Calculated properties

[r2SCAN+rVV10] Ba3Al2S6 (space group C2/c): electron mass (at 13° from c) = 1.3 m_e, electron mass (along b) = 1.4 m_e, electron mass (at 13° from the normal to the bc plane) = 3.0 m_e
[DFT-HSE06] Nd2Te4O11 (space group C2/c) (remark: 4f levels left out): computed least direct gap = 4.82 eV, computed band gap with spin-orbit coupling = 4.62 eV, computed least direct gap with spin-orbit coupling = 4.79 eV
[DFT-r2SCAN] CsLiAc2O4 (space group Cmcm): quadrupole coupling size (Li) = 0.188 MHz, highest NQR line (Li) = 0.103 MHz, field gradient Vzz (Ac) = 15.0 ×10²¹ V/m², field gradient's asymmetry (Ac) = 0.79
[DFT-r2SCAN] Ti4Ta2In (space group C2/m): quadrupole coupling size (In) = 210 MHz, highest NQR line (In) = 34.9 MHz
[DFT-r2SCAN] Ca5Ta4O15 (space group P-3c1): electron effective mass = 2.50 electron masses
[DFT-r2SCAN] Ca2MnPd4Ge3 (space group P-4m2): quadrupole coupling size (Mn) = 14.1 MHz, highest NQR line (Mn) = 4.23 MHz
[DFT-r2SCAN] VFeCoSn (space group F-43m): magnetisation = 0.46 T, spin polarisation at Fermi level = 1 %
[DFT-r2SCAN] TmBe13 (space group Fm-3c): permittivity at 633 nm (ε1) = 4.2, permittivity at 633 nm (ε2) = 17
[r2SCAN shifted to the HSE06 gap] Li4InOsO6 (space group C2): refractive index at long wavelengths = 2.07, electronic permittivity = 4.28, refractive index at 589 nm = 2.17, birefringence at long wavelengths = 0.138, birefringence at 589 nm = 0.210, Abbe number = 11
[DFT-r2SCAN] Zr6SbN (space group R-3): formation energy = -0.7 eV per atom
[DFT-r2SCAN] Ba4PtSi3 (space group Pmm2): mean Bader basin volume (Ba) = 30.9 Å³, mean Bader basin volume (Pt) = 36.2 Å³, mean Bader basin volume (Si) = 31.3 Å³
[DFT-r2SCAN] Cu2ZnSiSe3S (space group Cm): distance to the next valence band = 0.00 eV